Simulation summary

ωB97X-D3(BJ) run on gaseous MgCl(NCO), name: chloro(isocyanato)magnesium finished: zero-point energy = 0.404 eV, lowest harmonic wavenumber = 46 cm-1, highest harmonic wavenumber = 2352 cm-1
ωB97X-D3(BJ) run on gaseous MoCpBr2, name: dibromo(cyclopentadienyl)molybdenum finished: zero-point energy = 2.370 eV
ωB97X-D3(BJ) run on gaseous AsPhCl2⁻, doublet, anion of: dichloro(phenyl)arsine finished: zero-point energy = 2.522 eV
ωB97X-D3(BJ) run on gaseous SeO2Cl⁻, singlet, anion of: chlorodioxoselenium finished: zero-point energy = 0.188 eV
ωB97X-D3(BJ) run on gaseous Mo(NH2)2, name: diamidomolybdenum finished: zero-point energy = 1.355 eV, lowest harmonic wavenumber = 119 cm-1, highest harmonic wavenumber = 3627 cm-1
ωB97X-D3(BJ) run on gaseous GeCl3(NEtMe), name: trichloro(ethylmethylamino)germane finished: zero-point energy = 3.165 eV
ωB97X-D3(BJ) run on gaseous HfCl3(StBu)⁺, doublet, cation of: (tert-butanethiolato)trichlorohafnium finished: zero-point energy = 3.466 eV
ωB97X-D3(BJ) run on gaseous WF5(OSiMe3), name: pentafluoro(trimethylsiloxo)tungsten finished: zero-point energy = 3.495 eV
ωB97X-D3(BJ) run on gaseous InClBr⁺, singlet, cation of: bromochloroindium finished: zero-point energy = 0.059 eV
ωB97X-D3(BJ) run on gaseous As(OEt)3⁻, doublet, anion of: triethoxyarsine (remark: the ion is at best metastable) finished: zero-point energy = 5.685 eV
ωB97X-D3(BJ) run on gaseous As(tBu)Cl2, name: (tert-butyl)dichloroarsine finished: zero-point energy = 3.415 eV
ωB97X-D3(BJ) run on gaseous ZnMe(Me-amd), name: (N,N'-dimethylacetamidinato)(methyl)zinc finished: zero-point energy = 4.545 eV
ωB97X-D3(BJ) run on gaseous Hf(CF3)Cl3, name: trichloro(trifluoromethyl)hafnium finished: zero-point energy = 0.447 eV, lowest harmonic wavenumber = 33 cm-1, highest harmonic wavenumber = 1209 cm-1
ωB97X-D3(BJ) run on gaseous ZrH3(SH), name: trihydrido(sulfanyl)zirconium finished: zero-point energy = 0.700 eV, lowest harmonic wavenumber = 133 cm-1, highest harmonic wavenumber = 2666 cm-1
ωB97X-D3(BJ) run on gaseous HfOF⁺, singlet, cation of: fluorooxohafnium finished: zero-point energy = 0.123 eV
ωB97X-D3(BJ) run on gaseous CF2ClBr⁻, doublet, anion of: bromochlorodifluoromethane finished: zero-point energy = 0.274 eV, lowest harmonic wavenumber = 64 cm-1, highest harmonic wavenumber = 1112 cm-1
ωB97X-D3(BJ) run on gaseous SeMe(NCO)⁺, doublet, cation of: (isocyanato)(methyl)selenium finished: zero-point energy = 1.389 eV, lowest harmonic wavenumber = 96 cm-1, highest harmonic wavenumber = 3194 cm-1
ωB97X-D3(BJ) run on gaseous MgMeCl⁻, doublet, anion of: chloro(methyl)magnesium finished: zero-point energy = 0.936 eV, lowest harmonic wavenumber = 29 cm-1, highest harmonic wavenumber = 3082 cm-1
ωB97X-D3(BJ) run on gaseous WCl3(OH)⁺, doublet, cation of: trichloro(hydroxo)tungsten finished: zero-point energy = 0.470 eV, lowest harmonic wavenumber = 88 cm-1, highest harmonic wavenumber = 3792 cm-1
ωB97X-D3(BJ) run on gaseous GaMe2(OCH2CF3)⁻, doublet, anion of: dimethyl(2,2,2-trifluoroethoxo)gallium finished: zero-point energy = 3.185 eV
ωB97X-D3(BJ) run on gaseous SeO2Cl2⁺, doublet, cation of: dichlorodioxoselenium finished: zero-point energy = 0.237 eV, lowest harmonic wavenumber = 150 cm-1, highest harmonic wavenumber = 1072 cm-1
ωB97X-D3(BJ) run on gaseous SiEtF3, name: ethyltrifluorosilane finished: zero-point energy = 2.063 eV
ωB97X-D3(BJ) run on gaseous ReO2(OMe)⁺, doublet, cation of: methoxodioxorhenium finished: zero-point energy = 1.323 eV, lowest harmonic wavenumber = 57 cm-1, highest harmonic wavenumber = 3219 cm-1
ωB97X-D3(BJ) run on gaseous AuCl(PH3), name: chloro(phosphine)gold finished: zero-point energy = 0.801 eV, lowest harmonic wavenumber = 96 cm-1, highest harmonic wavenumber = 2529 cm-1